DFT results

| crystal | space group | system | theory | remark | result |
|---|---|---|---|---|---|
| beta-Si3N4 | - | Os substituting for Si (Os_Si), net spin 1 μB at charge -1 and 0 μB at charge -2, in a metastable form at charge -2 | HISS | one charge is never the lowest (negative U); a lower electronic state was found; this method missed its lab check | ε(−/2−) − Ev 5.25 eV; Ec − ε(−/2−) 1.37 eV |
| Cl adatom on Cu(111) | - | - | RPBE | not checked against measurements | Ead, free-atom reference (negative for exothermic adsorption) -2.875 eV |
| CH2CCH2_ads on molybdenum (321) | - | - | detailed balance with unit sticking on RPBE//rev-vdW-DF2 | the same calculation in rev-vdW-DF2 missed its lab check on binding energies | base-10 logarithm of the desorption rate constant in s⁻¹ at 200 °C -2.4; base-10 logarithm of the desorption rate constant in s⁻¹ at 300 °C 1.1; base-10 logarithm of the desorption rate constant in s⁻¹ at 400 °C 3.6 |
| clean W(110) surface | - | reaction Zr(NMe2)4 → C8H23N4Zr* + H* (by C-H scission; Zr(NMe2)4 = tetrakis(dimethylamido)zirconium) at a full inhibitor layer of aniline (bound by aniline → C6H6N* + ½ H2; 2.0 per nm²), 1.48 nm² cell | r2SCAN+rVV10 | - | reacting C-H distance at the transition state 1.53 Å; reacting H-W distance at the transition state 1.82 Å; reacting C-W distance at the transition state 2.60 Å |
| amorphous InGaZnO4 | - | O atom (neighbours Ga at 1.85 Å (which has 4 O), Zn at 1.87 Å (3 O), Zn at 1.95 Å (4 O); 3.82 Å from the defect) at an O vacancy holding one H (charge +1; as H on metal; the missing O was bonded to 2 In and 1 Zn; nearest metals In at 2.0 Å, In at 2.2 Å, Zn at 2.6 Å, Ga at 3.4 Å and Ga at 3.6 Å) | HSE06 on r2SCAN geometries | such values missed their lab check; a learned potential made the glass; includes a lasting rearrangement of the glass | ¹⁷O quadrupole coupling constant (C_Q) 4.46 MHz; asymmetry ηQ of the quadrupole coupling tensor 0.18 |
| the gas-phase dissociative ionization e⁻ + Mg(vinyl)Cl → MgCl + C2H3⁺ + 2 e⁻ | - | - | ωB97M-V//ωB97X-D3(BJ) | not checked against measurements | minimum energy thermochemically required for the reaction at 0 K 11.57 eV |
| cubic Pt | Fm-3m, #225 | isolated 1.13 nm thick (111) slab, 5 atomic layers, 300 K, current along [1-21] | r2SCAN on rescaled PBEsol geometries | not checked against measurements | ballistic Landauer conductance per width 26.1 G₀/nm; ballistic Landauer conductance per cross-sectional area G/A 1.78 ×10¹⁵ S/m²; Sharvin conductance per unit area relative to the bulk value 0.864; (σ/τ)/(σ/τ)_bulk at equal constant τ 0.703 |
| α-cristobalite SiO2(101) with 4.9 single silanols per nm² | - | adsorbed product of the step O-MoCl4* + iPrOH → O-MoCl3(OiPr)* + HCl (earlier: MoCl5 binds at O-H and loses Cl as HCl), coverage 0.61 per nm² | r2SCAN on r2SCAN+rVV10 geometries | the product may have lower forms | ΔE_vac relative to the adsorbate-free surface -0.10 eV |